Simulation summary

r2SCAN with HSE06 band edges run on monoclinic Mo₃BaO₁₀ (P2₁/c), Mn atom occupying a Mo lattice site, reduced coordinates (0.35, 0.63, 0.41), position 4e (remark: further charges may be stable) finished: (+/0) charge transition level above the VBM = 1.78 eV, (+/0) charge transition level below the CBM = 1.98 eV, (0/−) charge transition level above the VBM = 2.68 eV, (0/−) charge transition level below the CBM = 1.08 eV, (−/2−) charge transition level above the VBM = 2.87 eV, (−/2−) charge transition level below the CBM = 0.89 eV
r2SCAN+rVV10 with HSE06 band edges run on trigonal ordered Hg₀.₅Cd₀.₅Te (P3m1), Nd atom occupying a Hg lattice site, optimal growth conditions for forming the defect finished: formation energy (E_F = E_g/2) = 1.12 eV
r2SCAN+U run on trigonal V₂Al₄O₉ (0001) surface (P3̄c1), terminated by Al over 3 O and Al, from the bulk band edges finished: conduction band minimum below the vacuum level = 3.61 eV
r2SCAN+rVV10 run on rhombohedral Bi₂Pb₃Se₂S₄ (R3̄m) finished: shortest Bi–Se bond length = 2.85 Å, shortest Pb–S bond length = 2.95 Å